Computed values

Q: What does HISS give for the oxygen vacancy with an added nitrogen atom near the interface of monoclinic HfO₂(001) deposited on amorphous SiO₂ (located in the monoclinic-phase HfO₂, 0.8 Å off interface #2) (remark: one site in one model; the passivant doesn't stay bonded at the defect; includes a wider rearrangement of the stack; the same calculation in HSE06 missed its lab check)?
A: The trap level E_t(+5/+4) above E_V of monoclinic HfO₂ is 0.94 eV.